Calculated properties

crystal & system & method & remark & ΔE of reaction with adsorbates at infinite separation [eV] \\
\hline
*CH3C(O)CHCHC(CC)CC + *O → *CH2C(O)CHCHC(CC)CC + *OH on Ru(10-11) & - & RPBE//rev-vdW-DF2 & not checked against measurements & 0.32 \\
the reaction BH3* → BH2* + H* on Mo(110) precovered with 7.1 F per nm² & 1.12 nm² cell & r2SCAN+rVV10//rev-vdW-DF2 & not checked against measurements; the layer rearranges into a higher form than its reference, and a lower one may exist & -0.35 \\